DFT results

| Compound | Symmetry | Case | Method | Result |
|---|---|---|---|---|
| TiW2Mo4Al | R3m | R3m order with 50% unlike pairs | optB88-vdW | density of states within about 0.4 eV of the Fermi energy 0.878 states/eV per atom |
| MgHf2Pt4Zn | R-3m | +1.2% uniaxial strain along [0001] | HSE | density of states within about 0.2 eV of the Fermi energy 0.396 states/eV per atom; strain energy per atom 1.379 meV per atom; uniaxial stress (tension positive) 2.117 GPa |